crystal & space group & system & theory & remark & result \\
\hline
LiNb3O8 & Cmcm & Ni on Li's site & HSE & further charges may be stable & E(3+/2+) - E$_{VBM}$ 0.52 eV; E$_{CBM}$ - E(3+/2+) 3.62 eV; E(2+/+) - E$_{VBM}$ 0.54 eV; E$_{CBM}$ - E(2+/+) 3.61 eV; E(+/0) - E$_{VBM}$ 3.63 eV; donor ionization energy (+/0) 0.52 eV \\
SrZr4(AsO4)6 & R-3 & As on Zr's site, site 6c at 0 0 0.36 & HSE & - & E(+/-) - E$_{VBM}$ 3.14 eV; E$_{CBM}$ - E(+/-) 3.27 eV \\
MgSc$_{4}$O & C2/c, No. 15 & neutral point defect V$_{\mathrm{Mg}}$, Mg-rich conditions & r²SCAN & - & unrelaxed defect formation energy 2.00 eV; net magnetic moment change Δμ -3.7 Bohr magnetons \\
strontium nitrate & Pa-3, No. 205 & point defect H$_{\mathrm{i}}$ & r²SCAN with HSE06 band edges & further charges may be stable & ZPL position for hole capture by a center of charge -1 3.23 eV; relaxation energy E$_{rel}$ (hole capture, initial charge -1) 1.45 eV; average phonon energy for hole capture in charge state -1 51 meV; classical NMP hole-capture barrier (initial charge state -1) 0.55 eV; luminescence band maximum for radiative capture of a hole by the defect with charge -1 1.78 eV; 300 K emission peak width (FWHM) for capture of a VBM hole by the -1 charge state 0.74 eV \\
BaTe$_{2}$F$_{10}$ & C2/c, No. 15 & (20-1) facet, outermost layer 2 F, subsurface F & r²SCAN+rVV10 & - & occupied surface-state energy relative to the VBM 0.13 eV; mean tensile surface stress (τ$_{11}$ + τ$_{22}$)/2 0.1 N/m \\
antimony selenide & C2/m, No. 12 & point defect N$_{\mathrm{Se}}$, 4i site at (0.12, 0, 0.96), under the growth conditions most favorable for the defect & r²SCAN+rVV10 with HSE06 band edges & - & defect formation energy at the valence band maximum (q = 0) 2.87 eV; defect formation energy at the valence band maximum (q = -1) 2.87 eV \\
full-Heusler MnCo$_{2}$Ge & - & (111) facet, outermost layer Co, subsurface Ge and, on the other side, outermost layer Mn, subsurface Co & r²SCAN & - & mean specific surface energy 2.38 J m-2; mean tensile surface stress averaged over in-plane directions 1.3 N/m \\
jadeite (AlNaSi$_{2}$O$_{6}$) & C2/c, No. 15 & (100) facet, outermost layer half a layer of NaAl, subsurface O & r²SCAN & - & mean tensile surface stress (τ$_{11}$ + τ$_{22}$)/2 -3.6 N/m \\